Computed values

r²SCAN+rVV10 predicts that barium indium tin telluride (BaIn2SnTe4) [P-42_1c, #114] has an E_f of -0.69 eV atom⁻¹. DFT (r2SCAN) gives Cu2HgGeSeS3 [Cm, #8] an E_f of -0.36 eV atom⁻¹. DFT (r2SCAN) gives Tl3GeO6 [Cmc2_1, #36] an E_f of -1.03 eV atom⁻¹. DFT (r2SCAN) predicts that SiBO3 [R3, #146] has an E_f of -2.52 eV atom⁻¹. DFT (r2SCAN) predicts that zinc beryllium selenide (ZnBe2Se3) [Imm2, #44] has an E_f of -0.90 eV atom⁻¹. r²SCAN+rVV10 predicts that lead mercury selenide (Pb2HgSe3) [R3m, #160] has an E_f of -0.49 eV atom⁻¹. r²SCAN+rVV10 predicts that SiAsH [R3m, #160] has an E_f of -0.03 eV atom⁻¹. r²SCAN+rVV10 predicts that Rb2In2TeS3 [C2/c, #15] has an E_f of -1.08 eV atom⁻¹. r²SCAN+rVV10 predicts that barium strontium tin sulfide (BaSrSnS3) [P3m1, #156] has an E_f of -1.74 eV atom⁻¹. DFT (r2SCAN) gives the Ba-Ag-Au-Cd compound BaAg3AuCd [P-6m2, #187] an E_f of -0.28 eV atom⁻¹. HSEsol gives mercury beryllium telluride (HgBe4Te5) [P2_1, #4] an E_f of -0.43 eV atom⁻¹. r²SCAN+rVV10 predicts that ordered Ga0.25Al0.75N [P3m1, #156] has an E_f of -1.43 eV atom⁻¹.